Computed values

Formula, Space group, System, Method, Exothermicity of the O2 uptake reaction [eV per molecule], O2 mass uptake (step 1) [%]
NbV3O8, "Amm2, orthorhombic", species: O2, r2SCAN+U, 3.49, 4.3
Ca5Ni2Sb, "I4/mcm, tetragonal", species: O2, r²SCAN, 13.29, 1.8
Zr2Si, "I4/mcm, tetragonal", species: O2, r²SCAN, 10.98, 3.8
Ta2V2C3, C2/m, species: O2, r²SCAN, 8.31, 1.4
Sr2Zn2As3, "C2/m, monoclinic", species: O2, r2SCAN+rVV10, 7.27, 1.1
α-Ta2C, -, species: O2, r²SCAN, 8.14, 7.1
Ti3B2, "P4/mbm, tetragonal", species: O2, r²SCAN, 12.30, 2.4
RuMo7Se16, "P1, triclinic", species: O2, r2SCAN+rVV10, 4.21, 11.0
ErNi2Al3, "P6/mmm, hexagonal", species: O2, r²SCAN, 11.91, 6.6
L12 YPd3, "Pm-3m, cubic", species: O2, r²SCAN, 8.25, 3.4
TiPt2, "Immm, orthorhombic", species: O2, r²SCAN, 8.51, 2.1
Hf2NiAl3, "R-3m, rhombohedral", species: O2, r²SCAN, 11.08, 4.3
Ca5B3N6, "Im-3m, cubic", species: O2, r²SCAN, 11.59, 3.5
Sr5Bi3, P63/mcm, species: O2, r2SCAN+rVV10, 11.62, 0.8